{"compound": "K2GaH5", "space_group": "P4/mmm, No. 123", "system": "on the lattice of K2AlH5", "method": "PET-MAD-S 1.6+D3(BJ) (machine-learned potential)", "remark": "without LO-TO splitting", "top optical phonon [cm-1]": 1520}
{"compound": "iron disilicide", "space_group": "P4/mmm, No. 123", "system": "-2.4% biaxial strain in the (001) plane, other dimensions held", "method": "HISS", "calculated band gap [eV]": 0.00, "experiment": "unstrained FeSi2 (β, Cmce): band gap 0.87 eV (pseudo-direct, approximate)"}
{"compound": "CaBe2P2", "space_group": "P-3m1, No. 164", "method": "PET-OMat-S (machine-learned potential)", "energy of formation [eV/atom]": -0.75}
{"compound": "Mg2AgInS4", "space_group": "Cm, No. 8", "method": "PBEsol", "remark": "doubtful", "hole mass (harmonic mean over directions) [m_e]": 0.816}